1. anatase TiO2 [I41/amd], Mg on Ti's site, net spin 1 μB at charge -1 and 0 μB at charge -2: HSE06 (remark: one charge is never the lowest (negative U); such values missed their lab check) effective phonon energy (charge -1, along the -1/-2 configuration coordinate) 38 meV, relaxation energy (charge -2, from the geometry of charge -1) 1.58 eV, Huang Rhys factor (charge -2, from the geometry of charge -1) 33, effective phonon energy (charge -2, along the -1/-2 configuration coordinate) 44 meV, emission width at 0 K (electron capture at charge -1) 0.64 eV
2. the reaction CH2N* → CH2* + N* on Al-terminated NiAl(100): rev-vdW-DF2 (remark: this method missed its lab check) activation barrier from the adsorbed reactant 1.30 eV
3. monoclinic HfO2 [P21/c], H interstitial neighboring interstitial O (H_i–O_i), M_tot = 1 μ_B at q = -2, M_tot = 0 μ_B at q = -3, metastable state at q = -2: HSE06 (remark: one charge is never the lowest (negative U); the pair isn't bound at some charges; such values missed their lab check) relaxation energy (charge -2, from the geometry of charge -3) 1.54 eV, Huang Rhys factor (charge -2, from the geometry of charge -3) 39, effective phonon energy (charge -2, along the -2/-3 configuration coordinate) 35 meV, relaxation energy (charge -3, from the geometry of charge -2) 2.06 eV, Huang Rhys factor (charge -3, from the geometry of charge -2) 48, effective phonon energy (charge -3, along the -2/-3 configuration coordinate) 40 meV
4. an extra La atom in amorphous SiO2 of ordinary density, built by bond switching, mean over cells' lowest sites: DD-PBE0 on r²SCAN geometries (remark: not checked against measurements; the glass is a bond-switching model) transition level above valence band (+3/+2) 5.05 eV, transition level above valence band (+2/+1) 5.38 eV, transition level above valence band (+1/0) 7.90 eV
5. the reaction Al(CH3CH(CH2)CH3)2Br* → Al(CH3CH(CH2)CH3)2* + Br* on Al-terminated D023-ZrAl3(110): rev-vdW-DF2 (remark: this method missed its lab check; a lower path, on which other bonds change too, may exist) activation barrier from the adsorbed reactant 0.18 eV, energy of the transition state relative to the gas-phase reactant -1.56 eV
6. HF-exposed β-Si3N4(0001) with 6.0 OH/nm² and 6.0 NH/nm², after 1.3 HF/nm² had adsorbed, surface area of 1.50 nm² per cell: r²SCAN+rVV10 (remark: a rebuilt layer, which a real surface needn't reach; the starting surface has a lower form) mean Bader charge before the modification (lifted surface N bonded to 1 H of the added atoms) -2.01 e, mean Bader charge after the modification (lifted surface N bonded to 1 H of the added atoms) -1.10 e
7. interstitially incorporated Li in amorphous W64B20N16, initially placed in the largest voids and relaxed, averaged over sites: r2SCAN (remark: not checked against measurements; a learned potential made the glass; the glass settled further at some sites) solution energy (against bulk Li) -0.37 eV
8. Mg diffusion along the Σ7 (321)[-111] symmetric tilt grain boundary in fcc Rh: r2SCAN (remark: this method missed its lab check) migration barrier of the pair of substitutional Mg and a vacancy on Rh sites (along [-111]) 1.25 eV, migration barrier of the pair of substitutional Mg and a vacancy on Rh sites (along [1-45]) 1.59 eV, migration barrier of the Mg interstitial or interstitialcy (along [-111]) 1.55 eV, migration barrier of the Mg interstitial or interstitialcy (along [1-45]) 1.55 eV
9. zinc-blende SZn, W on the Zn site (W_Zn), each chemical potential set to the energy per atom of the pure element: rev-vdW-DF2 with HSE06 band edges (remark: not checked against measurements) formation energy with Fermi level in mid gap 4.09 eV, most stable charge with Fermi level in mid gap 1 e
10. polar Pca2₁ phase of Hf0.5Zr0.5O2 with 12.5 cat.% Ti, in-plane lattice fixed to the polar phase's (001) plane at +2% biaxial strain, most stable orientation of this phase, one Hf14Zr14Ti4O64 special quasirandom structure: r²SCAN+rVV10 volume per cation site 33.73 Å³, mean in-plane stress (positive if tensile) 4.3 GPa
11. gaseous Al(OMe), name: methoxoaluminium: binary-encounter-Bethe (BEB) theory on G0W0 levels//ωB97X-D3(BJ) (remark: this method missed its lab check) peak total electron-impact ionization cross section 8.33 Å²
12. strontium-doped Hf0.5Zr0.5O2 in the polar Pca2_1 phase, Sr on 6.25% of cation sites with compensating V_O on 3.12% of O sites, (001) film, +2% biaxial strain, one Hf15Zr15Sr2O62 SQS: r²SCAN+rVV10 (remark: not checked against measurements) mean static permittivity (at fixed strain) 25.7, static permittivity normal to the film (at fixed strain) 27.3, mean optical permittivity 4.76, static permittivity along the long axis a (at fixed strain) 22.6, static permittivity along b (at fixed strain) 27.2, static permittivity along the polar axis c (at fixed strain) 27.3
13. bond-breaking step HCOOH* → CHOH* + oxygen adatom on ruthenium (10-15) with a preadsorbed C2H5 density of 5.9 nm⁻², in-plane cell area 1.35 nm²: RPBE//rev-vdW-DF2 (remark: the layer rearranges into a higher form than its reference, and a lower one may exist; the layer has a lower arrangement that the search missed; the search may have missed a lower arrangement of the layer; the reactant is unbound in this method, so this means little) activation barrier from the adsorbed reactant 1.21 eV
14. amorphous Ta2O5 with 4.7 OH per nm², C atom (in C8H26HfN4; bonded to 3 H and N; C-N 1.46 Å) of reacted Hf(NMe2)4 (turned into C8H26HfN4 (with H2 from the slab, on O)), coverage 0.79 per nm²: r²SCAN ΔSCF on r²SCAN+rVV10 geometries (remark: not checked against measurements; one small patch, and a learned potential made the glass; the surface is metastable, as it has a lower form; other products may be lower) core-level C 1s binding-energy shift (relative to C bonded to 3 H and N in gaseous Hf(NMe2)4, a mean over 8 such atoms) -1.11 eV, initial-state part of the C 1s shift (relative to C bonded to 3 H and N in gaseous Hf(NMe2)4, a mean over 8 such atoms) 0.10 eV, final-state (screening) part of the C 1s shift (relative to C bonded to 3 H and N in gaseous Hf(NMe2)4, a mean over 8 such atoms) -1.21 eV
15. TiB2 [P6/mmm], AlB2-type structure, in shear on (0001) along [1-100], other stresses relaxed: PBEsol true shear stress (at 1.4% shear strain) 3.86 GPa, true shear stress (at 3.5% shear strain) 9.60 GPa, true shear stress (at 7% shear strain) 18.7 GPa, true shear stress (at 10.5% shear strain) 27.1 GPa, true shear stress (at 14% shear strain) 34.1 GPa, true shear stress (at 17.5% shear strain) 39.9 GPa
16. HfO4Si [I41/amd], Si-on-Hf antisite (Si_Hf), net magnetization 2 μB (q = +2), 1 μB (q = +1): HISS (remark: the same atoms are lower as another defect; such values missed their lab check) relaxation energy (charge +2, from the geometry of charge +1) 1.21 eV, Huang Rhys factor (charge +2, from the geometry of charge +1) 31, effective phonon energy (charge +2, along the +2/+1 configuration coordinate) 33 meV, relaxation energy (charge +1, from the geometry of charge +2) 1.52 eV, Huang Rhys factor (charge +1, from the geometry of charge +2) 35, effective phonon energy (charge +1, along the +2/+1 configuration coordinate) 38 meV
17. otherwise clean Si(001)-2×1, with its top layer of Ge, reaction AsH2* → AsH* + H* (decomposition of an adsorbed fragment; the group's H moves to a surface Ge atom that is two bonds from its site, and its As atom bonds to a surface Ge atom that is two bonds from its site) at the two atoms of one dimer (Ge-AsH2 and Ge-H), 2.36 nm² cell: r²SCAN+rVV10 (remark: this method missed its lab check on barriers; a bare dimer is flat rather than buckled in some state; a spin crossing wasn't calculated; a state with two lone dangling bonds may have a lower, spin-polarized form; its electronic state is in doubt) activation barrier 0.83 eV, reverse barrier 0.85 eV
18. bond-breaking attack by aqueous HF, with H3O⁺ present, on the Sn–O bond of the Sn-silicate model cluster SnF3–OSi(OH)3, 3 extra explicit H2O, [preassociated etchant] = 1 M, via initial coordination of the entering group to the metal: ωB97M-V/C-PCM//B3LYP-D4 (remark: this method missed its lab check; in ωB97M-V/SMD it lies below a neighboring minimum, so is no barrier from that side; includes the metal's uptake of water; the metal may hold too few waters; forms with a further bridge, which can be much lower, were left out) Gibbs energy of the second transition state relative to the separated reactants (H transfer, 25 °C) -94.7 kJ/mol
19. m-O2Zr, Ca on the Zr site neighboring Cl on the O site (Ca_Zr–Cl_O), charge -2, spin 1/2, on the O site with 3 Zr at a mean 2.09 Å, about C1 symmetry, nucleus: O with 4 Zr at 2.13 to 2.23 Å, 2.16 Å from the atom with the most spin: r²SCAN on HSE06 geometries (remark: in a test radical the isotropic part was over 25% off the all-electron value) isotropic ¹⁷O hyperfine coupling a -2.40 MHz, axial ¹⁷O hyperfine coupling b (A∥ = a + 2b) -2.73 MHz
20. InGaZnO4 [P2/m], Hf on In's site next to a vacancy of Ga, with its cations ordered, on the In site with 6 O neighbours at a mean 2.19 Å, net spin 1 μB at charge +1 and 2 μB at charge 0, in a metastable form at charge +1: HISS + one-dimensional multiphonon theory with HSE06 coupling (remark: may be a broken-symmetry spin state; one charge is never the lowest (negative U); the carrier's state changes on the way, so the curve is extrapolated; the carrier changes its orbital on the way; from an extrapolated curve; other routes probably dominate; such values missed their lab check badly, and real capture can be far faster) direct multiphonon capture cross-section at 300 K (electron capture at charge +1) 1.7e-21 cm²
21. gas-phase reaction Hf(NCO)(OMe)3 → Hf(OMe)3 + NCO: a collision-limit estimate on PBE0-D3(BJ) (remark: not checked against measurements) log10 of an upper bound on the high-pressure rate constant in s⁻¹ (200 °C) -37.7, log10 of an upper bound on the high-pressure rate constant in s⁻¹ (300 °C) -27.7, log10 of an upper bound on the high-pressure rate constant in s⁻¹ (400 °C) -20.6
22. c-In2O3, Tc on the In site (Tc_In), charge +2, spin 1, on the In site with 6 O at a mean 2.19 Å, about C2 symmetry, nucleus: Tc with 6 O at 1.90 to 2.13 Å, part of the defect and with the most spin: DD-PBE0 on HSE06 geometries net spin on the atom (in its Voronoi cell) 1.561 electrons
23. Si-O bond breaking by acid hydrolysis (H3O⁺, aqueous) in the Si(OH)F2-OSiH3 cluster model of SiO2, 6 extra explicit H2O, [etchant] = 1 M, associative pathway: LC-ωPBE-D3(BJ)/SMD//B3LYP-D4 (remark: this method missed its lab check; probably too high, as the hydronium must stay beside the bond) Gibbs energy of the third intermediate relative to the separated reactants (adduct, 25 °C) 59.2 kJ/mol, Gibbs energy of the product complex relative to the separated reactants (25 °C) 39.3 kJ/mol
24. Al2Cu [I4/mcm], Cl-O pair (Cl off-centre on a vacant Al site and interstitial O), θ phase, 96-atom host supercell, pair separation 2.80 Å, 1 common host neighbor, Cl coordinated by 3 Al and O by 3 Al: PBEsol on rescaled r²SCAN geometries (remark: not checked against measurements; the lone Cl has another site of nearly the same energy; may include binding to the vacancy beside Cl; may not be converged with the k-mesh) binding energy (positive if they attract) -0.041 eV
25. interstitial hydrogen near the interfaces of SiO2 with the two polar faces of GaN, 1.5 Å into the amorphous SiO2 from interface 1, the Ga face, (0001), of GaN against SiO2, bonded to 1 O at charge +1, bonded to 1 Ga at charge -1: r2SCAN (remark: one site in one model; a metastable level in HSE06; the H stays a proton, with its electrons on the stack's own atoms; the same calculation in HSE06 missed its lab check) transition level above valence band of GaN (+1/0) 2.28 eV, transition level above valence band of GaN (0/-1) 1.48 eV
26. sapphire (Al2O3), Pb on the Al site (Pb_Al), charge 0, spin 1/2, about C3 symmetry, nucleus: Pb with 6 O at 2.10 to 2.33 Å, part of the defect and with the most spin: PBEsol on HSE06 geometries (remark: the isotropic part lacks core polarization) isotropic ²⁰⁷Pb hyperfine coupling a 37701 MHz, axial ²⁰⁷Pb hyperfine coupling b (A∥ = a + 2b) 26.4 MHz
27. Nb [Im-3m], substitutional Ta (Ta_Nb), 108-atom host supercell: r2SCAN Bader charge of Ta -0.15 e, shortest Ta-Nb distance 2.87 Å, displacement of Ta off the lattice site 0.00 Å, coordination number of Ta 8, relaxation volume 0.1 Å³, isotropic value of the elastic dipole tensor 0.2 eV
28. H-Si(111) surface, reaction GeH3SiH3(g) + H* → SiH3* + GeH4(g) (exchange with a surface group; the molecule's Si atom gives one of its own H atoms to the leaving group, and takes the surface's) at a surface Si atom, in-plane supercell area of 1.15 nm²: r²SCAN+rVV10 (remark: not checked against measurements) adsorption energy before reaction (negative if bound) -0.20 eV, reaction energy (from the separated reactants to the separated products) -0.16 eV, reaction energy (from the separated reactants to the adsorbed products, before desorption) -0.31 eV, desorption energy of the gaseous product 0.15 eV
29. amorphous In-Ga mixed oxide with a molar In-to-Ga ratio of 1:5, O atom (bonded to 3 Ga; 2.46 Å from the defect) at an O vacancy with two H 3.9 and 4.1 Å away (charge 0; as two H on metals; the missing O was bonded to 3 Ga; the metals nearest to the vacant site are Ga at 2.1 Å, Ga at 2.1 Å, Ga at 2.8 Å, Ga at 2.9 Å and Ga at 2.9 Å): LAK on r²SCAN geometries (remark: such values missed their lab check; a learned potential made the glass; includes a lasting rearrangement of the glass) quadrupole coupling C_Q of ¹⁷O 5.20 MHz
30. monoclinic Ga2O3, N on the O site neighboring a vacancy on the O sublattice (N_O–V_O), first O site 4-coordinate by Ga, mean 2.01 Å, second O site 3-coordinate by Ga, mean 1.87 Å, spin-only moments 0 μB (charge +3) and 1 μB (charge +2): DD-r²SCAN (remark: a lower electronic state was found; the pair isn't bound at some charges; the host also self-traps holes; from an extrapolated curve; such barriers missed their lab check, and real ones can be far lower) Marcus capture barrier (hole capture at charge +2) 0.28 eV
31. amorphous In-Ga mixed oxide with a molar In-to-Ga ratio of 3:1, In atom (neighbours O at 2.05, 2.11, 2.11, 2.12 and 2.47 Å; nearest metal Ga at 3.35 Å; 2.91 Å from the defect) at interstitial H (charge +1; as a hydroxyl; nearest metals Ga at 2.4 Å, In at 2.6 Å, In at 2.7 Å, In at 2.9 Å and In at 3.1 Å): LAK ΔSCF on r²SCAN geometries (remark: not checked against measurements; a learned potential made the glass; without the cell's charged background, about 0.2 eV higher per unit of positive charge) core-level In 3d binding-energy shift (relative to its element's mean in the defect-free film) 0.14 eV
32. 4H-CSi [P63mc], Be on the Si site neighboring Cl on the C site (Be_Si–Cl_C), lowest-energy configuration for each charge state: HSE06 (remark: not checked against measurements) lowest principal value of the elastic dipole (positive if it expands the crystal) (charge 0) 10.7 eV, middle principal value of the elastic dipole (positive if it expands the crystal) (charge 0) 11.1 eV, highest principal value of the elastic dipole (positive if it expands the crystal) (charge 0) 13.5 eV